DFT results

GFN1-xTB (tight binding) predicts that a 2D sheet of gallium(III) nitride has a mean 2D Young's modulus of 59.50 N/m.
CHGNet 0.3.0 (machine-learned potential) gives a 2D sheet of BaSb₂Te₄ a mean 2D Young's modulus of 8.24 N/m.
PET-OMat-S (machine-learned potential) gives a sheet of HfSeTe a mean 2D Young's modulus of 44.03 N/m.
MACE-MPA-0+D3(BJ) (machine-learned potential) predicts that a 2D sheet of ordered In₀.₅Ga₀.₅Te has a mean 2D Young's modulus of 45.01 N/m.